DFT results

Formula  Symmetry  Functional  VRH shear modulus G [GPa]  VRH Young's modulus [GPa]  Stiffness matrix element C11 [GPa]  Stiffness matrix element C12 [GPa]  Stiffness matrix element C13 [GPa]  Stiffness matrix element C33 [GPa]
CdHgTe2  #156  Stillinger-Weber (force field)  17.09  45.20  66.61  31.94  28.80  69.58